DFT results

a (11-20)-oriented B2NP surface (R3m) (5.8 Å thick layer) was studied in HSE06, where its ionization energy equals 5.92 eV. Within PBE, a (001)-oriented Li4NF surface (I4_1/a) (7.4 Å thick layer) is found to have an ionization energy of 2.44 eV.